Simulation summary

vdW-DF3-opt2 run on BaNiSb [P213], (001) surface, 13.6 Å film finished: electronic DOS in a window of about ±0.2 eV centered on the Fermi energy = 0.638 states/eV per atom
r²SCAN+D3(BJ) run on O5Ti2V [C2/c] finished: calculated energy gap between occupied and unoccupied states = 0.000 eV
MACE-MPA-0 (machine-learned potential) run on ordered Na0.25Li0.75S [C222] finished: θD^el = 302.3 K
r²SCAN run on FeCo2InN [P2/m] finished: unit-cell parameter a = 3.813 Å, b lattice parameter = 3.870 Å, lattice constant c = 3.869 Å